Computed values

DFT (r2SCAN) run on β-NbPd3 (space group Pmmn), r2SCAN structure, axes c < a < b finished: ρ₀λ product along a (constant mean free path approximation) = 9.73 ×10⁻¹⁶ Ω m², ρλ along the b axis at constant λ = 58.1 ×10⁻¹⁶ Ω m², c-axis ρ₀λ figure of merit in the constant-mean-free-path approximation = 33.3 ×10⁻¹⁶ Ω m², ρλ product (constant mean free path, from the direction-averaged conductivity) = 20.0 ×10⁻¹⁶ Ω m²
r²SCAN+rVV10 run on Si(110):H, band of the Si-H stretch of SiH bonded to Ge and two Si (one mode per cell) at the reacting site after the step H* + H* → H2(g) (at two bonded surface atoms (Si-H and Ge-H)), slab model with a cell area of 1.3 nm² (remark: not checked against measurements; this method's intensities are noisy on Si and Ge, and weak ones by twofold or more; the product may have lower forms) finished: infrared band strength per cell for out-of-plane polarisation = 12 km/mol
r²SCAN + T-matrix and Boltzmann transport run on β-Si₃N₄, P substituting for Si, charge state -1, off-site P (interstitial–vacancy-like), free-carrier scattering neglected, directionally averaged (remark: this method missed its lab check on dopants that give free carriers; the defect's scattering is probably a little low; this method makes the pure crystal's conductivity far too high) finished: lattice thermal conductivity (LTC) with 1 × 10^17 defects/cm^3 at T = 300 K = 205 W/(m K), lattice thermal conductivity at 300 K for a defect concentration of 1 × 10¹⁸ cm⁻³ = 202 W/(m K), κ_lat(300 K) at a defect concentration of 1×10¹⁹ cm⁻³ = 182 W/(m K), κ_latt(300 K) at a defect concentration of 1×10²⁰ cm⁻³ = 114 W/(m K), κL at 300 K with 1 × 10²¹ defects/cm³ = 46.4 W/(m K)
DD-PBE0 run on molecular O₂ at an interstitial site in a-In-Zn-O (In:Zn atomic ratio 1:1), at a site beside a void where it rests at charge 0 as a triplet O2 molecule, with O bonded to In at 2.39 Å, and O bonded to In at 2.64 Å, Fermi level at the conduction band minimum, against O2 gas (remark: a learned potential made the glass; not checked against measurements, and a related check on crystals missed; without dispersion; one site in one model) finished: formation energy at charge 0 = 1.66 eV, formation energy at charge -1 = 0.73 eV, formation energy at charge -2 = 0.05 eV
LDA + Landauer transport run on Co at the symmetric (101̄1)[12̄10] tilt GB in Ru (hcp), substitutional (Ru replaced), solute loading 1.52 atoms per nm² (remark: the same calculation in r2SCAN missed its lab check on pure metals' clean boundaries; the functionals differ widely on the added resistance; what a magnetic solute adds depends strongly on the functional; the functionals differ on the solute's moment; may not be converged; its magnetic state is unsure) finished: impurity-induced excess boundary resistance (resistance × area) = 0.020 fΩ m², area-specific resistance = 0.303 fΩ m², average probability of electron reflection = 32.9 %, Landauer conductance per unit area = 1.088 ×10¹⁵ S/m²
transition-state theory on optB88-vdW//r²SCAN+rVV10 run on bare W(110), reaction HfCp(NMe2)3 → C11H22HfN3* + H* (by C-H scission; HfCp(NMe2)3 = (cyclopentadienyl)tris(dimethylamido)hafnium) at a full inhibitor layer of ethanethiol (bound by EtSH → C2H5S* + ½ H2; 6.1 per nm²), 1.48 nm² cell, gas at 10 Pa (remark: not checked against measurements; a product has no bond to the surface, and might desorb; an unconfirmed saddle; with estimated vibrations) finished: base-10 logarithm of the reverse rate coefficient in s⁻¹ at 250 °C = -4.6
rev-vdW-DF2 run on the reaction Ta(NH3)I* → Ta(NH3)* + I* on N-terminated ε-TaN(10-11) finished: stretched Ta-I bond length in the TS geometry (bond breaking) = 3.27 Å, magnitude of the imaginary frequency at the transition state in the rigid-slab approximation = 31 cm^-1, net QTAIM charge on the adsorbate in the transition state = 0.62 e, change in forward activation energy on including zero-point energy = -0.01 eV
B2GP-PLYP-D3(BJ)//ωB97X-D3(BJ) run on gas-phase ion-pair formation e⁻ + SnMe3(CH2Ph) → SnMe2(CH2Ph)⁺ + CH3⁻ + e⁻ (remark: not checked against measurements) finished: thermodynamic threshold energy at 0 K = 8.92 eV
r²SCAN with HSE06 band edges run on alpha-Al₂O₃ (space group R3̄c), Ba substituting for Al (remark: a further charge may be stable; this method missed its lab check) finished: highest thermodynamically stable charge state = 0.00 e, q_min (lowest stable charge state) = -1 e
G0W0 from r²SCAN + r²SCAN relaxation energies run on polar orthorhombic HfO₂ (space group Pca2₁), As substituting for O, at the 4a Wyckoff position with 3 Hf + 1 O neighbours, average distance 2.21 Å (remark: a charge may not be stable; the host's gap may be too narrow; not converged with the cell's size; not checked against measurements) finished: transition level ε(1+/0) measured from the VBM = 3.44 eV, transition level ε(0/1−) measured from the VBM = 3.44 eV
DFT (r2SCAN) run on SiO₂ (space group P3₁21), low-quartz structure, uniaxial strain ⊥ (0001), laterally clamped finished: volume change at 33% tensile strain = 33.0 %, volume change at 36% tensile strain = 36.0 %, volume change at 39% tensile strain = 39.0 %, volume change at 40.5% tensile strain = 40.5 %, volume change at 42% tensile strain = 42.0 %, volume change at 42.8% tensile strain = 42.7 %
rev-vdW-DF2 run on reaction Rh(PF3)* → Rh* + PF3* on Si-terminated MnP-type RhSi(011) (axes b < a < c) (remark: this method missed its lab check) finished: transition-state energy relative to the adsorbed reactant = 1.48 eV
HSE06 on r²SCAN geometries run on Ge (Fd-3m) with Al on 1.56% of the Ge sites (6.8×10²⁰ cm⁻³), periodic array of neutral dopants, at the undoped r2SCAN lattice, no spin-orbit coupling, conduction band edge taken at L (remark: not checked against measurements) finished: shift with doping of the lowest-lying state of the split conduction band minimum (CBM) = -0.011 eV, lowest-sublevel spectral weight of the split conduction band minimum (CBM) = 7 %, energy of the second-lowest split conduction-band-edge level in the doped crystal relative to the undoped edge = 0.031 eV, spectral weight carried by the second-lowest level arising from the conduction-band-edge splitting = 74 %, change in energy on doping of the third-lowest component of the split conduction band edge = 0.242 eV, spectral weight of the third-lowest level into which the conduction band edge splits = 15 %
harmonic transition-state theory on rev-vdW-DF2 run on CH₃C(O)O* + O* → CH₂C(O)O* + OH* step on the (111) surface of Rh (remark: this method missed its lab check on barriers) finished: lg(kf/s⁻¹) at 200 °C, site-normalised, unit coverages = -5.9, lg(kf/s⁻¹) at 300 °C, site-normalised, unit coverages = -2.8, lg(kf/s⁻¹) at 400 °C, site-normalised, unit coverages = -0.6, log10 of the reverse rate constant in s⁻¹ at 300 °C, per site at unit coverages = 3.5
scalar-relativistic r²SCAN run on an isolated pair of neutral H and La atoms, lowest electronic state found, classical scattering by the repulsive part of the potential, by centre-of-mass energy (remark: not checked against measurements) finished: σm at 100 eV = 1.35 Å², σm at 300 eV = 0.617 Å², σm at 1000 eV = 0.224 Å², σm at 3000 eV = 0.0738 Å²
r²SCAN+rVV10 on r²SCAN geometries run on Sc_i in a-SiCN:H ([H] = 39 at.%), q = +3, midgap Fermi level, mean over the most stable site in each supercell (remark: not checked against measurements; the glass is a bond-switching model; the glass settled further in some cells) finished: E_sol (ref. bulk Sc) = 2.85 eV, incorporation energy relative to an isolated Sc atom = -1.35 eV
r²SCAN+rVV10 run on hydrogenated amorphous silicon carbonitride (a-SiCN:H, 21 at.% H, Si₄₆N₃₂C₂₆H₂₈ cell), one Ar atom, most stable site in a single supercell, center 2.35 Å from the nearest unperturbed host atom, shortest guest–host distance d(Ar–H) = 2.39 Å, static (remark: the glass is a bond-switching model) finished: Bader topological charge of Ar = -0.01 e, maximum displacement magnitude among the glass matrix atoms = 0.06 Å, ΔE_strain of the amorphous host = 0.01 eV
LAK on r²SCAN geometries run on amorphous InGaZnO4 (cooled at 3 K/ps), O atom (bonded to 1 Ga and 2 Zn; 2.85 Å from the defect) at an O vacancy (charge +2; the missing O was bonded to 3 In; nearest metals In at 2.2 Å, In at 2.3 Å, In at 2.4 Å, Zn at 2.8 Å and Ga at 3.4 Å) (remark: such values missed their lab check; a learned potential made the glass; includes a lasting rearrangement of the glass) finished: ¹⁷O quadrupolar coupling constant C_Q = 3.80 MHz
rev-vdW-DF2 run on a bilayer of WSSe (Se-W-S from the bottom) on MoSSe (Se-Mo-S from the bottom) midway between AbA BcB and AbA CaC stacking, sites lettered from the bottom, anions in capitals, strained to a common lattice (remark: not checked against measurements; sensitive to the choice of valence shells) finished: stacking energy relative to AbA BcB = 11.96 meV per unit cell, interlayer gap Δz between the interfacial atomic planes = 3.210 Å
ωB97M-V/C-PCM//B3LYP-D4 run on wet-etch step in which aqueous F⁻ breaks the Mo-O bond of the MoO₃ cluster model MoO₂(OH)-OMoO₂OH, 3 additional explicit waters, etchant concentration 1 mol/L, via initial coordination of the entering group to the metal (remark: this method missed its lab check; the vibrations don't confirm a saddle; the metal has fewer neighbors than in many solids, so may react far more easily than its film; the metal may hold too few waters; ωB97M-V's barriers on metals are below measured ones; forms with a further bridge, which can be much lower, were left out) finished: free energy of activation ΔG_act (25 °C, max. rise from reactants or any prior minimum) = 36.7 kJ mol⁻¹, decadic logarithm of the Eyring–Polanyi rate per bond in s⁻¹ at 25 °C with etchant at 1 mol dm⁻³ = 6.4
ωB97M-V//r²SCAN+rVV10 with a CCSD(T) cluster correction run on Cl/Ge(110), reaction SiH2Cl2(g) + Cl* → H* + SiHCl3(g) (exchange with a surface group; the two bonds swap partners) at a surface Ge atom, 1.36 nm² simulation cell (remark: not checked against measurements; includes the strain of a crowded layer) finished: E_ads of the unreacted molecule (negative = bound) = -0.34 eV, energy of reaction between isolated reactants and isolated products = -0.70 eV, reaction energy excluding product desorption (separated reactants to adsorbed products) = -1.08 eV, energy required to desorb the gaseous product = 0.38 eV
DFT (PBEsol) run on ZrO₂ (polar orthorhombic, No. 29) doped with Ga on 6.25% of cation sites and F on 3.12% of anion sites, σ = 0, single SQS configuration, Zr₃₀Ga₂O₆₂F₂ (remark: not checked against measurements) finished: bulk modulus K (VRH) = 193 GPa, shear modulus (Voigt–Reuss–Hill average) = 93 GPa
HSE06 ΔSCF on r²SCAN geometries run on amorphous In-Zn oxide (In:Zn = 1:2), metal with a share of the trapped electrons at interstitial H (charge -1; with two electrons trapped on metals) (remark: not checked against measurements; a learned potential made the glass; without the cell's charged background, about 0.2 eV higher per unit of positive charge; most sites may ionize in a larger cell; most sites are probably less stable than at charge +1) finished: Zn 2p BE shift vs. the defect-free film's Zn mean (average of 4 Zn sites) = 0.07 eV, minimum Zn 2p core-level shift (CLS) across 4 Zn sites, referenced to the mean Zn binding energy in the defect-free film = -0.13 eV, Zn 2p binding energy minus its mean over Zn atoms in the defect-free film, highest of 4 sites where the atom in question is Zn = 0.48 eV
r²SCAN+rVV10 run on 5-atom Co cluster on TiN(111) terminated by a complete O layer at the positions of the next N layer, minimum-energy configuration found, non-reacted with the surface (remark: this method missed its lab check; an idealized termination) finished: Eb = [n E_adatom/slab − E_cluster/slab − (n − 1) E_slab]/n = 0.19 eV, E_(N−1) + E1 − EN (adsorbed clusters and isolated adatom) = 0.42 eV, Eb = (E_slab + n E_atom − E_cluster/slab)/n = 3.05 eV